Computed values

hexabromodisilane (SiBr3) (C2/m) was studied in r2SCAN+rVV10, where its computed smallest direct band-gap energy E_g,dir equals 4.54 eV.

NaMgBr2Cl (Cmcm) was studied in HSE06 hybrid DFT, where its computed smallest direct band-gap energy E_g,dir equals 5.14 eV and its computed E_gap with SO coupling equals 5.06 eV.